Q: What does rev-vdW-DF2 give for ReCl4 [Cmmm]?
A: The volumetric mass density is 4.864 g/cm^3, the mean nearest-neighbor separation is 2.338 Å, the cell parameter a is 7.949 Å, the lattice constant b is 8.940 Å, the c is 3.152 Å and the avg. NN distance at the Re site (6 neighbors) is 2.367 Å.

Task: estimate the DFT (r2SCAN) result for CuPPdTe₂ [#36].
Answer: volumetric mass density 6.916 g/cm^3, mean nearest-neighbor separation 2.503 Å, cell parameter a 4.003 Å, lattice constant b 17.35 Å, c 6.308 Å and avg. NN distance at the Pd site (6 neighbors) 2.607 Å

Q: What does hybrid DFT (HSE06) give for Cs₃HO₄S [#215]?
A: The volumetric mass density is 3.793 g/cm^3, the mean nearest-neighbor separation is 2.155 Å, the cell parameter a is 6.010 Å and the avg. NN distance at the H site (6 neighbors) is 3.005 Å.

Task: estimate the r2SCAN+rVV10 result for AgSTeY [#166].
Answer: volumetric mass density 5.820 g/cm^3, mean nearest-neighbor separation 2.762 Å, cell parameter a 4.490 Å, c 34.95 Å and avg. NN distance at the Ag site (4 neighbors) 2.881 Å

Q: What does DFT (r2SCAN) give for ordered PbS₀.₂₅Te₀.₇₅ [#166] (R3m chemical order, 25% hetero-pairs)?
A: The volumetric mass density is 7.910 g/cm^3, the mean nearest-neighbor separation is 3.171 Å, the cell parameter a is 4.522 Å and the c is 88.47 Å.

Q: What does DFT (r2SCAN) give for Ag₂Co₅Ir [#38]?
A: The volumetric mass density is 11.14 g/cm^3, the mean nearest-neighbor separation is 2.509 Å, the cell parameter a is 4.281 Å, the lattice constant b is 5.415 Å, the c is 9.038 Å and the avg. NN distance at the Ag site (12 neighbors) is 2.677 Å.

Task: estimate the HSE06+D3 result for fcc Ar [Fm-3m].
Answer: volumetric mass density 1.550 g/cm^3, mean nearest-neighbor separation 3.926 Å, cell parameter a 5.552 Å and avg. NN distance at the Ar site (12 neighbors) 3.926 Å
Experimentally, it has a density of 1710 kg/m³, or 1.71 g/cm³ (solid, solid cryogen) and a = 5.47 Å (fcc, higher-temperature entry of two).

Task: estimate the DFT (r2SCAN) result for AlMo₅TaTi [#107].
Answer: volumetric mass density 9.636 g/cm^3, mean nearest-neighbor separation 2.724 Å, cell parameter a 4.446 Å, c 12.82 Å and avg. NN distance at the Al site (8 neighbors) 2.766 Å

Q: What does DFT (r2SCAN) give for AsCo₅Ga [#123]?
A: The volumetric mass density is 8.579 g/cm^3, the mean nearest-neighbor separation is 2.388 Å, the cell parameter a is 3.891 Å and the average distance from the Co site to its first coordination shell is 2.540 Å.

Task: estimate the DFT (r2SCAN) result for Ta3HfO8 [I4/mmm].
Answer: volumetric mass density 11.34 g/cm^3, mean nearest-neighbor separation 2.152 Å, cell parameter a 4.999 Å, c 9.950 Å and avg. NN distance at the Hf site (8 neighbors) 2.187 Å

Q: What does DFT (r2SCAN) give for InPt₄Sc₅ [#123]?
A: The volumetric mass density is 9.924 g/cm^3, the mean nearest-neighbor separation is 2.864 Å, the cell parameter a is 3.329 Å, the c is 16.91 Å and the avg. NN distance at the In site (8 neighbors) is 3.106 Å.

Task: estimate the hybrid DFT (HSE06) result for Au₂CdSe₃SiTe [#8].
Answer: volumetric mass density 7.013 g/cm^3, mean nearest-neighbor separation 2.433 Å, cell parameter a 8.579 Å, lattice constant b 8.404 Å, c 7.234 Å and interaxial angle β in the conventional cell 125.3 deg

Task: estimate the DFT (r2SCAN) result for C₂CdSiZr₄ [#187].
Answer: volumetric mass density 6.347 g/cm^3, mean nearest-neighbor separation 2.482 Å, cell parameter a 3.333 Å, c 14.40 Å and avg. NN distance at the Si site (6 neighbors) 2.854 Å

Task: estimate the DFT (PBEsol) result for ordered In₀.₅Ga₀.₅N [#65].
Answer: volumetric mass density 7.692 g/cm^3, mean nearest-neighbor separation 2.339 Å, cell parameter a 5.638 Å, lattice constant b 11.41 Å, c 2.854 Å and average distance from the N site to its first coordination shell 2.588 Å

Task: estimate the DFT (r2SCAN) result for BiPZn [#156].
Answer: volumetric mass density 7.900 g/cm^3, mean nearest-neighbor separation 2.603 Å, cell parameter a 3.845 Å, c 5.012 Å and avg. NN distance at the Bi site (6 neighbors) 2.990 Å

Q: What does hybrid DFT (HSE06) give for MgS [#136]?
A: The volumetric mass density is 1.981 g/cm^3, the mean nearest-neighbor separation is 2.430 Å, the cell parameter a is 6.827 Å, the c is 4.055 Å and the avg. NN distance at the Mg site (4 neighbors) is 2.449 Å.
As measured, MgS (cubic, Fm-3m) has a density of 2.68 g/cm³ (298 K).